DFT results

With GGA-PBEsol, we obtain for PbSn3Se2S2 (Cmmm) a volume per atom of 26 Å³/atom.
Calculations on Sr2CdO3 (Imm2) (+2.4% isotropic strain within the (001) plane) with AM05 yield a volume per atom of 16 Å³/atom.
Calculations on PtCuAl2 (Cm) with GGA-PBEsol yield a volume per atom of 14 Å³/atom.
Calculations on CaRuSi2 (P4/mmm) with PET-OMAD-S (machine-learned potential) yield a volume per atom of 16 Å³/atom.